First-principles data

formula; space group; method; elastic constant C11 [GPa]; elastic constant C12 [GPa]; elastic constant C13 [GPa]; elastic constant C22 [GPa]; elastic constant C23 [GPa]; elastic constant C33 [GPa]
orthorhombic Zn2InPN4; Pmn21; DFT-r2SCAN; 313; 135; 108; 287; 92.2; 355